Computed values

At the transition-state theory on ωB97M-V//r²SCAN+rVV10 level, the reaction O-H* + HfCl4 → O-HfCl3* + HCl at a full inhibitor layer of (dimethylamino)dimethyl(octyl)silane (bound by SiMe2(nOct)(NMe2) + H* → SiC10H23* + C2H7N; 2.8 per nm²), less one molecule per cell, on a-SiO2 slab with 4.1 surface OH per nm² (1.45 nm² periodic slab, gas held at 10 Pa) (remark: not checked against measurements; an unconfirmed saddle; one patch of a glass that a learned potential made; the reference layer relaxed to a lower form; the slab has a lower form; with estimated vibrations) shows a Arrhenius activation energy of the reaction from the adsorbed state (250 °C) of 0.85 eV, a log10 of the rate constant of the reaction from the adsorbed state in s⁻¹ (250 °C) of 4.9, a log10 of the reverse rate constant in s⁻¹ (250 °C) of 12.3 and a log10 of the reaction probability per collision (250 °C) of -2.3. According to r²SCAN+rVV10, the reaction [C3H7O]* + HfCl4 → Cl* + [C3H7O]HfCl3 at a full inhibitor layer of isopropanol (bound by iPrOH + OH* → C3H7O* + H2O; 5.0 per nm²) on amorphous HfO2 with 6.7 OH per nm² (1.19 nm² cell) (remark: one patch of a glass that a learned potential made; other bonds change too) has a reacting Hf-O distance at the transition state (shorter of two) of 1.88 Å, a reacting Hf-O distance at the transition state (longer of two) of 5.04 Å, a reacting Cl-Hf distance at the transition state (shorter of two) of 2.57 Å and a reacting Cl-Hf distance at the transition state (longer of two) of 3.17 Å. According to transition-state theory on rev-vdW-DF2//r²SCAN+rVV10, tricarbonyl(trimethylenemethane)ruthenium adsorbed on a full inhibitor layer of isopropanol (bound by iPrOH → C3H7O* + ½ H2; 3.4 per nm²), less one molecule per cell, on bare Cu(111) surface (1.48 nm² periodic slab, gas held at 10 Pa) (remark: not checked against measurements; it binds more strongly between the inhibitors; rates may be too high at low temperature; the inhibitors move aside, over an unknown barrier; with estimated vibrations) has a log10 of the equilibrium fractional coverage by the intact molecule, ignoring reactions (250 °C) of -15.5. At the optB88-vdW//r²SCAN+rVV10 level, tricarbonyl(trimethylenemethane)ruthenium adsorbed on a full inhibitor layer of butanethiol (bound by BuSH + OH* → C4H9S* + H2O; 4.1 per nm²) on amorphous MoO3 slab with a surface OH density of 4.1 per nm², modeling the native oxide on molybdenum (1.46 nm² supercell) (remark: not checked against measurements; one patch of a glass that a learned potential made) shows a molecular adsorption energy (negative if bound) of -0.98 eV. According to transition-state theory on r²SCAN+rVV10, the reaction [C6H5N]H* + Ru(EtCp)2 → [C6H5N]Ru(EtCp)* + EtCpH (Ru(EtCp)2 = bis(ethylcyclopentadienyl)ruthenium) at a full inhibitor layer of aniline (bound by aniline → C6H6N* + H*; 2.7 per nm²) on clean amorphous Al2O3 (1.11 nm² periodic slab, gas held at 10 Pa) (remark: not checked against measurements; one patch of a glass that a learned potential made; the separated products may be too high; with estimated vibrations) has a Arrhenius activation energy of desorption of the gaseous product (250 °C) of 0.79 eV, a log10 of the prefactor of desorption of the gaseous product in s⁻¹ (250 °C) of 17.9 and a log10 of the rate constant of desorption of the gaseous product in s⁻¹ (250 °C) of 10.3. At the transition-state theory on r²SCAN+rVV10 (no better than guessing on published processes) level, the initial uptake of tetrakis(dimethylamido)hafnium with no inhibitor on bare W(110) versus hydroxylated rutile SnO2(110), with 4.7 terminal OH and 4.7 bridging OH per nm² (precursor at 10 Pa) (remark: this method missed its lab check on sticking probabilities; first steps on ideal surfaces, not a film's selectivity; this approach missed its lab check on selectivity; uptake on SnO2 may be too high; uptake on W(110) may be too high) shows a log10 of the uptake rate on W(110) over that on SnO2 (150 °C) of 0.0, a log10 of the uptake rate on W(110) over that on SnO2 (250 °C) of 0.0 and a log10 of the uptake rate on W(110) over that on SnO2 (350 °C) of 0.0. At the r²SCAN+rVV10 level, the reaction Mo(PhEt)2 → C16H19Mo* + H* (by C-H scission; Mo(PhEt)2 = bis(ethylbenzene)molybdenum) at a full inhibitor layer of aniline (bound by aniline → C6H6N* + ½ H2; 2.7 per nm²), less one molecule per cell, on bare W(110) surface (1.48 nm² supercell) (remark: not checked against measurements; a structure isn't fully relaxed) shows a transition-state energy (relative to the separated reactants) of -0.81 eV, a shift of the transition-state energy by the inhibitor (inhibited less uninhibited surface, each at its best site) of 3.09 eV and a reaction energy (from the separated reactants to the adsorbed products) of -1.83 eV. According to transition-state theory on rev-vdW-DF2//r²SCAN+rVV10, the reaction MoO2Cl2 → MoO2Cl2* (between the inhibitors) at a full inhibitor layer of butanethiol (bound by BuSH → C4H9S* + ½ H2; 6.5 per nm²), less one molecule per cell, on clean NiAl(110) (0.92 nm² periodic slab, gas held at 10 Pa) (remark: not checked against measurements; from a constrained structure, not a true saddle; the adsorbed precursor is ionized, so this holds only at about one per cell; the reference layer relaxed to a lower form; the top may be a constrained point on the way into the layer; with estimated vibrations) has a log10 of the net rate per site in s⁻¹, ignoring competing reactions (250 °C) of -3.8, a log10 of the net rate per site in s⁻¹, ignoring competing reactions (400 °C) of -3.1 and a log10 of the net rate per site in s⁻¹, ignoring competing reactions (550 °C) of -3.9. At the transition-state theory on rev-vdW-DF2//r²SCAN+rVV10 level, the reaction Si(OH)(OtBu)3 → Si(OH)(OtBu)2* + OtBu* (Si(OH)(OtBu)3 = tris(tert-butoxy)(hydroxy)silane) at a full inhibitor layer of butanethiol (bound by BuSH → C4H9S* + ½ H2; 5.7 per nm²) on bare Ru(0001) surface (1.57 nm² periodic slab, gas held at 10 Pa) (remark: not checked against measurements; a surface atom is drawn up, over an unknown barrier; from a constrained structure, not a true saddle; with estimated vibrations) shows a log10 of the rate constant of the reaction from the adsorbed state in s⁻¹ (250 °C) of -58.3. At the transition-state theory on optB88-vdW//r²SCAN+rVV10 level, the reaction Mo(CO)6 → Mo(CO)5* + CO* at a full inhibitor layer of iodoethane (bound by EtI → C2H5* + I*; 2.6 per nm²), less one molecule per cell, on bare Mo(110) surface (1.54 nm² periodic slab, gas held at 10 Pa) (remark: not checked against measurements; from a constrained structure, not a true saddle; other bonds change too; the inhibitors move aside, over an unknown barrier; the rate leaves out the wait in a deeper state, so may be far too fast; the top is only an upper limit; the top may be a constrained point on the way into the layer; with estimated vibrations) shows a log10 of the reverse rate constant in s⁻¹ (250 °C) of -8.1 and a log10 of the reaction probability per collision (250 °C) of 0.0. At the r²SCAN+rVV10 level, HfCl4 adsorbed on a full inhibitor layer of (dimethylamino)trimethylsilane (bound by SiMe3(NMe2) + H* → SiC3H9* + C2H7N; 2.8 per nm²), less one molecule per cell, on wurtzite ZnO(0001) surface hydroxylated with 5.6 OH/nm² at bridging sites (1.44 nm² supercell) (remark: the polar slab has an unscreened field) shows a shortest distance from the molecule's Cl to the surface's Zn of 2.29 Å, a shortest distance from the molecule's Hf to the surface's O of 2.03 Å, a height of the precursor's Hf above the undisturbed layer's top heavy atom of -0.6 Å and a net Bader charge of the adsorbed molecule of -0.14 e. According to transition-state theory on rev-vdW-DF2//r²SCAN+rVV10, tetrakis(dimethylamido)hafnium adsorbed on a full inhibitor layer of ethanol (bound by EtOH + OH* → C2H5O* + H2O; 5.7 per nm²) on wurtzite-structure (B4) CoO(0001) with 5.7 bridging OH per nm², standing in for the native oxide of cobalt (1.40 nm² periodic slab, gas held at 10 Pa) (remark: not checked against measurements; this method nearly closes the oxide's gap; with estimated vibrations) has a log10 of the equilibrium fractional coverage by the intact molecule, ignoring reactions (250 °C) of -10.5.